Simulation summary

[DFT (PBE)] FeCoPd [No. 107], (100) surface plane, film thickness 7.2 Å: surface energy γ = 1.88 J/m^2
[DFT (r2SCAN)] TiNbO4 [No. 30], (010) surface plane, film thickness 7.0 Å (remark: doubtful: it includes the strain energy of another functional's geometry): surface energy γ = 1.49 J/m^2
[DFT (PBE)] ordered SnS0.5Se0.5 [No. 166], (11-20) surface plane, film thickness 4.2 Å: surface energy γ = 0.10 J/m^2
[rev-vdW-DF2] bcc niobium, (111) surface plane, film thickness 5.6 Å (remark: doubtful: it includes the strain energy of another functional's geometry): surface energy γ = 2.63 J/m^2 [observed: Nb (Im-3m): mean surface energy = 2.1 J/m² (high temperature, printed temperature unit doubtful)]
[SevenNet-l3i5 (machine-learned potential)] ordered Sn0.2Ge0.8Te [No. 8], (010) surface plane, film thickness 4.2 Å: surface energy γ = 0.18 J/m^2
[PET-OMat-S (machine-learned potential)] D03 Fe3Ni, (110) surface plane, film thickness 7.9 Å: surface energy γ = 2.17 J/m^2
[DFT (PBEsol)] InBNAs [No. 160], (11-20) surface plane, film thickness 5.2 Å: surface energy γ = 0.95 J/m^2
[DFT (PBE)] GaAlO3 [No. 161], (11-20) surface plane, film thickness 7.4 Å: surface energy γ = 1.51 J/m^2